First-principles data

## Cd₂HgZn₃S₆ (space group P3m1, #156)
DFT-LDA results
harmonic mean of the directional hole effective masses: 0.314 m_0

## RbLaSe2 (space group P-3m1)
DFT-LDA results
harmonic mean of the directional hole effective masses: 0.623 m_0

## SnB₂TiS₆ (space group R3̄, #148)
r2SCAN meta-GGA results
harmonic mean of the directional hole effective masses: 0.425 m_0

## Ac4N2O2BrCl (space group Cm)
r2SCAN+D3(BJ)-ATM results
remark: doubtful
harmonic mean of the directional hole effective masses: 4.710 m_0